According to r2SCAN+U, ScFeSr3O6 in #167 (T = 600 K) has a phonon thermal conductivity (κph) of 3.2 W m⁻¹ K⁻¹, a kL (no isotope scattering) of 3.2 W m⁻¹ K⁻¹, a lattice thermal conductivity at a crystallite size of 100 nm of 2.9 W m⁻¹ K⁻¹, a phonon thermal diffusivity Dph of 1.1 mm²/s, an isochoric volumetric heat capacity of 2.88 MJ/(m³ K) and a heat-capacity-weighted phonon–phonon linewidth in per cent of frequency of 5.8.